DFT results

Hg1 Te4 Zn3 (Amm2) was studied in DFT (PBEsol), where its mean electron effective mass equals 0.05 m_e. Hf1 O4 V1 (I-4m2) (I-4m2 starting geometry) was studied in DFT (PBEsol), where its formation energy equals -2.96 eV/atom. Ca2 O6 Ti1 Zr1 (R3m) was studied in SevenNet-0 (machine-learned potential), where its volume equals 13.3 Å³/atom. Pb2 Se1 Te1 (R-3m) was studied in DFT (PBEsol), where its lattice constant a equals 4.435 Å, its lattice constant c equals 21.71 Å, its density equals 8.363 g/cm³, its mean distance to the nearest neighbour equals 3.102 Å, its shortest distance from Pb to its first shell of neighbours equals 3.068 Å and its longest distance from Pb to its first shell of neighbours equals 3.206 Å. Within r2SCAN meta-GGA, Hf1 O8 Pb1 Si2 (Imm2) is found to have a density of 7.532 g/cm³, a mean distance to the nearest neighbour of 1.809 Å, a lattice constant a of 6.430 Å, a lattice constant b of 6.472 Å, a lattice constant c of 6.038 Å and a mean distance from the Pb site to its 6 nearest neighbours of 2.124 Å. Al1 As8 Ga4 In3 (R3m) was studied in DFT-LDA, where its volume equals 24.0 Å³/atom. Within PBE0, Mg1 O1 (Fm-3m) is found to have a theoretical band gap of 6.96 eV. Experimentally, it has a band gap of 8.0 eV (NaCl type). Within PBE+D3(BJ), Cd1 Cl2 (R-3m) (constrained to the CdBr<sub>2</sub> lattice) is found to have a mean distance to the nearest neighbour of 2.695 Å and a mean distance from the Cl site to its 3 nearest neighbours of 2.695 Å.